DFT results

compound  case  theory  remark  result
the aqueous cleavage of the Ge-Si bond of GeH2(OH)-SiH3 (a cluster model of SiGe) by water  3 further explicit waters, in pure water, direct path with no adduct  r2SCAN-D4/SMD//B3LYP-D4  this method missed its lab check; the change with temperature is unreliable; ωB97M-V's barriers for Ge and SiGe are far above those from measured etch rates  log10 of the Eyring rate per bond in s⁻¹ (80 °C, in pure water) -12.0; log10 of the Eyring rate per bond in s⁻¹ (160 °C, in pure water) -8.8
bixbyite In2O3  Ti(In)–O(i) pair, charge 0, spin 1/2, on the In site with 6 O at a mean 2.19 Å, about C1 symmetry, nucleus: In with 6 O at 2.12 to 2.27 Å, 2.64 Å from the atom with the most spin  r2SCAN on HSE06 geometries  this charge is never the stable one  net spin on the atom (in its Voronoi cell) 0.001 electrons